crystal & symmetry & theory & remark & result \\
\hline
Sr3Ag2Sn4 & C2/m & r²SCAN & - & stiffness coefficient c11 66.7 GPa; stiffness coefficient c12 42.2 GPa; stiffness coefficient c13 26.0 GPa; stiffness coefficient c22 88.4 GPa; stiffness coefficient c23 18.2 GPa; stiffness coefficient c33 73.8 GPa \\
RhPCl2 & P3m1 & r²SCAN+rVV10 shifted to the HSE06 gap & - & real part of the refractive index at 589 nm with the electric field perpendicular to c 2.87; RI at 589 nm (along c) 2.59 \\
Mn3OF5 & P-1 & r²SCAN+U & - & electric field gradient Vzz at O -9.69 ×10²¹ V/m²; asymmetry parameter η of the O EFG tensor 0.46; modulus of the oxygen nuclear quadrupole coupling e²Qq/h 6.00 MHz; O NQR frequency ν_NQR (highest line) 1.73 MHz \\
Pd8InSb2 & C2/m & r²SCAN & metallic, and in good metals electrons carry most of the heat & bulk/shear modulus ratio 4.16; vl 4.12 km/s; shear wave velocity 1.76 km/s; vm 1.98 km/s; Debye temperature (ΘD) 231 K; minimum lattice thermal conductivity κ_min 0.65 W/m·K \\